First-principles data

compound  case  method  remark  result
amorphous In-Ga-Zn oxide (In:Ga:Zn = 2:3:1)  O atom (neighbours Ga at 1.89 Å (which has 4 O), Ga at 1.93 Å (5 O), In at 2.23 Å (6 O), In at 2.51 Å (5 O); 3.37 Å from the defect) at an O vacancy holding one H (charge +1; as H on metal; the missing O was bonded to 1 In, 1 Ga and 2 Zn; nearest metals Zn at 1.9 Å, Zn at 2.0 Å, Ga at 2.1 Å, In at 2.4 Å and In at 3.3 Å)  LAK ΔSCF on r2SCAN geometries  not checked against measurements; a learned potential made the glass; without the cell's charged background, about 0.2 eV higher per unit of positive charge  ΔBE(O 1s) relative to the O mean in the defect-free film 0.46 eV
non-crystalline Ga-Zn oxide of metal composition Ga:Zn = 2:1  O atom (of a hydroxyl; neighbours Zn at 1.85 Å (which has 4 O), Zn at 1.95 Å (3 O); H at 0.988 Å; 0.99 Å from the defect) at interstitial H (charge -1; as a hydroxyl; nearest metals Zn at 2.3 Å, Ga at 2.4 Å, Ga at 2.5 Å, Zn at 2.6 Å and Ga at 3.3 Å)  LAK ΔSCF on r2SCAN geometries  a learned potential made the glass; it may ionize in a larger cell; metals trap two of the electrons; without the cell's charged background, about 0.2 eV higher per unit of positive charge  ΔBE(O 1s) relative to the O mean in the defect-free film -0.02 eV
bare Al(111) slab  O atom (bonded to 3 Al of the surface) of reacted NO (split into N (on Al) and O (on Al)), coverage 0.91 per nm²  PBEsol ΔSCF on r2SCAN+rVV10 geometries  not checked against measurements; other products may be lower  O 1s BE shift from O with 2 bonded H neighbors in H2O vapor (WF of the adsorbate-free surface added) -4.71 eV
amorphous In-Ga-Zn-O (In:Ga:Zn = 2:1:2)  hydroxyl's O at an O vacancy holding two H (charge +2)  r2SCAN ΔSCF  a learned potential made the glass; without the cell's charged background, about 0.2 eV higher per unit of positive charge; some sites aren't minima in HSE06; some sites include a lasting rearrangement of the glass  avg. ΔBE(O 1s) (7 sites, vs. mean O BE of the defect-free film) 1.48 eV; XPS binding-energy shift of O 1s from the oxygen average in the defect-free film (lowest value among 7 sites) 1.04 eV; O 1s core-level binding energy shift relative to the O average in the defect-free film (maximum over 7 sites) 1.86 eV
amorphous In-Ga-Zn-O (In:Ga:Zn = 3:2:1)  O atom (neighbours Ga at 1.86 Å (which has 5 O), Zn at 2.05 Å (4 O), In at 2.14 Å (5 O), In at 2.30 Å (6 O); 2.92 Å from the defect) at an O vacancy holding two H (charge 0; as two H on metals; the missing O was bonded to 2 In and 2 Ga; nearest metals Ga at 1.6 Å, Ga at 1.9 Å, In at 2.9 Å, In at 3.4 Å and In at 3.5 Å)  HSE06 ΔSCF on r2SCAN geometries  not checked against measurements; a learned potential made the glass; includes a lasting rearrangement of the glass  ΔBE(O 1s) relative to the O mean in the defect-free film 1.03 eV
HfO2/SiO2 on Si0.75Ge0.25(001) strained to Si  O atom (bonded to 2 Si at 1.62 Å with an angle of 148°; 3.3 Å from the defect's centre; 2.5 Å into the amorphous SiO2 from the Si0.75Ge0.25/SiO2 interface at the channel's upper face) at a Si dangling bond (backed by one Ge, one O and one Si) with added NH2 (charge 0; 0.3 Å into the amorphous SiO2 from the Si0.75Ge0.25/SiO2 interface at the channel's upper face) in a stack  PBEsol ΔSCF on HSE06 geometries  atoms' shifts narrowly missed their lab check; one small model of the interface; the alloy is an ordered stand-in  O 1s binding energy shift with respect to the same atom without the defect 0.11 eV; initial-state part of the defect-induced O 1s BE shift (same atom, with vs. without the defect) 0.17 eV; final-state (screening) contribution to the O 1s binding energy shift relative to the same atom in the defect-free structure -0.06 eV
amorphous In-Ga-Zn-O (In:Ga:Zn = 2:1:1)  O atom (neighbours Ga at 1.83 Å (which has 4 O), In at 2.09 Å (5 O), In at 2.18 Å (6 O); 2.47 Å from the defect) at an O vacancy with one H 2.6 Å away (charge -1; as H on metal; the missing O was bonded to 3 In; the metals nearest to the vacant site are In at 1.7 Å, In at 1.8 Å, In at 2.3 Å, In at 3.1 Å and Ga at 3.4 Å)  HSE06 ΔSCF on r2SCAN geometries  not checked against measurements; a learned potential made the glass; it may ionize in a larger cell; metals trap two of the electrons, and in HSE06 such forms are almost never as stable as charge +1; without the cell's charged background, about 0.2 eV higher per unit of positive charge  ΔBE(O 1s) relative to the O mean in the defect-free film -0.48 eV
non-crystalline InGaZnO4  O atom (neighbours Zn at 1.89 Å (which has 4 O), Zn at 1.94 Å (3 O), In at 2.05 Å (4 O), Zn at 2.33 Å (5 O); 3.89 Å from the defect) at an O vacancy with one H 2.7 Å away (charge -1; as H on metal; the missing O was bonded to 1 In and 3 Zn; the metals nearest to the vacant site are In at 1.4 Å, Zn at 2.2 Å, Zn at 2.4 Å, Zn at 3.0 Å and In at 3.2 Å)  r2SCAN ΔSCF  not checked against measurements; a learned potential made the glass; metals trap two of the electrons, and in HSE06 such forms are almost never as stable as charge +1; includes a lasting rearrangement of the glass; without the cell's charged background, about 0.2 eV higher per unit of positive charge  ΔBE(O 1s) relative to the O mean in the defect-free film -0.79 eV
amorphous In-Zn oxide (In:Zn = 1:5)  O atom (of a hydroxyl; neighbours Zn at 1.98 Å (which has 4 O), Zn at 2.01 Å (5 O), Zn at 2.14 Å (5 O); H at 0.968 Å; 0.97 Å from the defect) at interstitial H (charge -1; as a hydroxyl; nearest metals Zn at 2.2 Å, Zn at 2.3 Å, Zn at 2.4 Å, Zn at 2.4 Å and Zn at 2.5 Å)  LAK ΔSCF on r2SCAN geometries  a learned potential made the glass; metals trap two of the electrons, and in HSE06 such forms are almost never as stable as charge +1; includes a lasting rearrangement of the glass; without the cell's charged background, about 0.2 eV higher per unit of positive charge  ΔBE(O 1s) relative to the O mean in the defect-free film 1.11 eV
amorphous In-Ga-Zn-O (In:Ga:Zn = 1:3:6)  O atom (neighbours Zn at 1.94 Å (which has 3 O), Ga at 1.94 Å (4 O), Ga at 1.97 Å (4 O), Zn at 2.37 Å (4 O); 2.0 Å from the defect) at an O vacancy (charge +2; the missing O was bonded to 2 Ga and 1 Zn; nearest metals Ga at 1.6 Å, Ga at 2.0 Å, Zn at 2.4 Å, Ga at 3.3 Å and Zn at 3.3 Å)  LAK ΔSCF on r2SCAN geometries  not checked against measurements; a learned potential made the glass; includes a lasting rearrangement of the glass; without the cell's charged background, about 0.2 eV higher per unit of positive charge  ΔBE(O 1s) relative to the O mean in the defect-free film 1.08 eV
a-Al2O3/a-InGa3Zn2O8 stack  O atom (bonded to 2 Al at 1.74 to 1.82 Å and 1 Ga at 1.83 Å; 4.8 Å from the defect's centre; 0.2 Å into the amorphous Al2O3 from the interface) at an O vacancy (charge 0; 0.2 Å into the amorphous InGa3Zn2O8 from the interface) in a stack  PBEsol ΔSCF on HSE06 geometries  atoms' shifts narrowly missed their lab check; one small model of the interface  O 1s binding energy shift with respect to the same atom without the defect 0.25 eV; initial-state part of the defect-induced O 1s BE shift (same atom, with vs. without the defect) 0.26 eV; final-state (screening) contribution to the O 1s binding energy shift relative to the same atom in the defect-free structure -0.01 eV
a-HfO2/a-InGaZnO4 stack  O atom (bonded to 1 H at 0.97 Å, 1 Ga at 1.81 Å and 1 Zn at 2.05 Å; bonded to the added H; 5.9 Å into the amorphous InGaZnO4 from the interface) at an O vacancy with added 2 H (charge +4; 5.5 Å into the amorphous InGaZnO4 from the interface) in a stack  r2SCAN ΔSCF on HSE06 geometries  atoms' shifts narrowly missed their lab check; one small model of the interface; includes a wider rearrangement of the stack; atoms move off their sites; the passivant doesn't stay bonded at the defect  O 1s binding energy shift with respect to the same atom without the defect 2.02 eV
amorphous In-Ga-Zn-O (In:Ga:Zn = 4:1:1)  O atom (neighbours Ga at 1.86 Å (which has 4 O), Zn at 1.96 Å (4 O), In at 2.07 Å (5 O)), defect-free, quenched sample 7  r2SCAN ΔSCF  not checked against measurements; a learned potential made the glass  ΔBE(O 1s) relative to the O mean in the defect-free film 0.36 eV
hydroxylated monoclinic HfO2 (-111) facet with 2.3 terminal OH and 2.3 μ-OH groups per nm²  O atom (in C6H15O3Ti; bonded to C and Ti) of the adsorbed product of the step O-Ti(OiPr)3* + H2O → O-Ti(OH)(OiPr)2* + iPrOH (earlier: Ti(OiPr)4 binds at O-H and loses OiPr as iPrOH), coverage 0.76 per nm²  HSE06 ΔSCF on r2SCAN+rVV10 geometries  not checked against measurements; the product may have lower forms  O 1s core-level shift (CLS) vs. O bonded to C and Ti in gas-phase Ti(OiPr)4 -0.05 eV
(OH + H)/Ge(100)-(2×1) (one pair per dimer, all OH on one side of the row)  O atom (in O2; bonded to O, and to Ge of the surface; one of 2 alike) of reacted O3 (split into O (on Ge) and O2 (on Ge)), coverage 0.78 per nm²  PBEsol ΔSCF on r2SCAN+rVV10 geometries  not checked against measurements; other products may be lower; less sure, as electrons probably drifted into a level that the hole pulls down  O 1s core-level shift with respect to O bound to another O in gaseous O3 -5.58 eV
a-ZrO2/a-SiO2 stack  O atom (bonded to 2 Si at 1.70 to 1.73 Å and 1 Zr at 2.31 Å; 3.8 Å from the defect's centre; 0.2 Å into the amorphous ZrO2 from the interface) at an O vacancy (charge +2; 3.1 Å into the amorphous SiO2 from the interface) in a stack  HSE06 ΔSCF  atoms' shifts narrowly missed their lab check; one small model of the interface  O 1s binding energy shift with respect to the same atom without the defect 1.83 eV
non-crystalline In-Zn oxide of metal composition In:Zn = 1:2  O atom (of a hydroxyl; neighbours Zn at 1.88 Å (which has 4 O), In at 2.13 Å (5 O); H at 1.016 Å; 1.02 Å from the defect) at interstitial H (charge +1; as a hydroxyl; nearest metals Zn at 2.3 Å, In at 2.7 Å, Zn at 2.8 Å, In at 2.9 Å and Zn at 3.0 Å)  r2SCAN ΔSCF  a learned potential made the glass; includes a lasting rearrangement of the glass; without the cell's charged background, about 0.2 eV higher per unit of positive charge  ΔBE(O 1s) relative to the O mean in the defect-free film 0.96 eV
SiO2 on a 4H-SiC(11-20) substrate  O atom (bonded to 3 Si at 1.81 to 1.84 Å; 0.4 Å from the defect's centre; 2.6 Å into the 4H-SiC from the interface) at a C vacancy (charge 0; 2.2 Å into the 4H-SiC from the interface) in a stack  PBEsol ΔSCF on HSE06 geometries  atoms' shifts narrowly missed their lab check; one small model of the interface; atoms move off their sites  O 1s binding energy shift with respect to the same atom without the defect 1.31 eV; initial-state part of the defect-induced O 1s BE shift (same atom, with vs. without the defect) 2.06 eV; final-state (screening) contribution to the O 1s binding energy shift relative to the same atom in the defect-free structure -0.75 eV
orthorhombic Hf0.5Zr0.5O2(100) on amorphous SiO2  O atom (bonded to 2 Hf at 2.08 to 2.17 Å and 1 Zr at 2.12 Å; 2.7 Å from the defect's centre; 1.9 Å into the orthorhombic Hf0.5Zr0.5O2 from the interface) at an O vacancy with added 2 F (charge 0; at the interface) in a stack  HSE06 ΔSCF  atoms' shifts narrowly missed their lab check; one small model of the interface; the alloy is an ordered stand-in  O 1s BE shift with respect to the mean line of pristine o-Hf0.5Zr0.5O2 0.00 eV
a-Al2O3/a-In3GaZn2O8 stack  O atom (bonded to 3 Al at 1.79 to 1.85 Å; 2.6 Å from the defect's centre; 3.0 Å into the amorphous Al2O3 from the interface) at an O vacancy (charge +2; 2.1 Å into the amorphous Al2O3 from the interface) in a stack  HSE06 ΔSCF  atoms' shifts narrowly missed their lab check; one small model of the interface; includes a wider rearrangement of the stack; atoms move off their sites  O 1s binding energy shift with respect to the same atom without the defect 1.35 eV
non-crystalline In-Ga oxide of metal composition In:Ga = 1:5  O atom (neighbours Ga at 1.81 Å (which has 4 O), Ga at 2.03 Å (6 O), Ga at 2.05 Å (5 O), Ga at 2.19 Å (5 O); 2.34 Å from the defect) at an O vacancy (charge +2; the missing O was bonded to 3 Ga; nearest metals Ga at 2.1 Å, Ga at 2.5 Å, Ga at 2.8 Å, Ga at 3.1 Å and Ga at 3.2 Å)  LAK ΔSCF on r2SCAN geometries  not checked against measurements; a learned potential made the glass; without the cell's charged background, about 0.2 eV higher per unit of positive charge  ΔBE(O 1s) relative to the O mean in the defect-free film 0.36 eV
bixbyite indium sesquioxide  complex of gallium incorporated on the indium sublattice and silicon incorporated on the indium sublattice (Ga_{In}–Si_{In}), charge +1, on the In site with 6 O at 2.13 to 2.23 Å, atom: O with 1 Si at 1.69 Å and 3 In at 2.37 to 2.50 Å, 1.7 Å from the defect  PBEsol ΔSCF on r2SCAN geometries  such values missed their lab check  O 1s core-level shift relative to the perfect crystal 0.70 eV
non-crystalline In-Zn oxide of metal composition In:Zn = 1:3  O atom (of a hydroxyl; neighbours Zn at 2.04 Å (which has 5 O), Zn at 2.10 Å (4 O), Zn at 2.15 Å (4 O), In at 2.63 Å (4 O); H at 0.988 Å; 0.99 Å from the defect) at interstitial H (charge -1; as a hydroxyl; nearest metals Zn at 2.3 Å, Zn at 2.4 Å, Zn at 2.5 Å, Zn at 2.5 Å and Zn at 2.5 Å)  LAK ΔSCF on r2SCAN geometries  a learned potential made the glass; it may ionize in a larger cell; metals trap two of the electrons, and in HSE06 such forms are almost never as stable as charge +1; without the cell's charged background, about 0.2 eV higher per unit of positive charge  ΔBE(O 1s) relative to the O mean in the defect-free film 1.50 eV
low-cristobalite SiO2 (101) facet carrying trimethylsilyloxy groups at 2.4/nm² and OH at 2.4/nm²  O atom (in O2S; bonded to S, and to Si of the surface) of reacted SO2 (turned into CH3O2S (with CH3 from the slab, on Si)), coverage 0.61 per nm²  r2SCAN ΔSCF on r2SCAN+rVV10 geometries  not checked against measurements; one of several forms of this termination; other products may be lower  O 1s binding energy minus that of O bonded to S in gaseous SO2 -2.84 eV; ΔBE_initial(O 1s) vs. O bonded to S in SO2(g) -1.47 eV; final-state term of ΔBE(O 1s) vs. gas-phase SO2 (reference O bonded to S) -1.37 eV